Computed values

Ru2CoNi (P-6m2) by PBEsol -> average DOS within approximately ±0.2 eV of the Fermi level 1.096 states/eV per atom, average electron speed at the Fermi level 3.384 10⁵ m/s, spin polarization around the Fermi energy 8.22 %, arithmetic mean of the Voigt and Reuss shear moduli 129.4 GPa, E_Hill 337.6 GPa, second-order elastic constant C11 477.1 GPa
CrNi5Zn4 (P4/mmm) by HSE06 -> average DOS within approximately ±0.2 eV of the Fermi level 0.372 states/eV per atom